First-principles data

PBEsol on HSE06 geometries gives N on O's site next to N on O's site in monoclinic HfO2 (P21/c) (charge +3, spin 1/2, on the O site with 3 Hf at a mean 2.08 Å and the O site with 3 Hf at a mean 2.08 Å, about C1 symmetry) a net unpaired spin on all hafnium atoms combined of 0.12 electrons, a net unpaired spin on all nitrogen atoms combined of 0.73 electrons and a net unpaired spin on all oxygen atoms combined of 0.14 electrons.